{"compound": "hexagonal La2O3", "space_group": "P-3m1", "system": "vacancy of O, charge -2, spin 1, on the O site with 4 La at a mean 2.39 Å, about C3v symmetry, nucleus: La with 6 O at 2.37 to 2.85 Å, 3.75 Å from the atom with the most spin, mean of 3 alike", "method": "DFT-HSE06", "remark": "hardly checked against measurements for such a metal; the orbital term is left out, and may be large; the isotropic part lacks core polarization", "A_iso(¹³⁹La) [MHz]": 27.1, "axial component T of the ¹³⁹La A-tensor (A∥ = a_iso + 2T) [MHz]": -6.94}